Calculations on a vacancy of Zn in InGaZnO4 (space group P2/m) (Ga and Zn ordered in rows, charge +1, spin 1/2, about C1 symmetry, nucleus: O with 2 Ga at 1.82 to 1.99 Å and 1 Zn at 1.92 Å, 2.93 Å from the atom with the most spin) with PBEsol on HSE06 geometries (remark: the state is in doubt) yield a ¹⁷O A_iso of -4.77 MHz, an anisotropic ¹⁷O hyperfine coupling constant b (A∥ = a + 2b) of -6.34 MHz, a ¹⁷O NQCC of 3.27 MHz and a Voronoi spin population of the atom of 0.039 electrons.

Calculations on an F atom (in F2N; bonded to N; one of 2 alike) of reacted NF3 (split into CH3F2N (with CH3 from the slab, with no bond to the surface) and F (on Si)) on α-cristobalite SiO2(101) with 2.4 OSiMe3 and 2.4 OH per nm² (coverage 0.61 per nm²) with HSE06 ΔSCF on r2SCAN+rVV10 geometries (remark: not checked against measurements; one of several forms of this termination; other products may be lower) yield a F 1s core-level shift (CLS) from the line of F bound to N in gas-phase NF3 of -3.26 eV.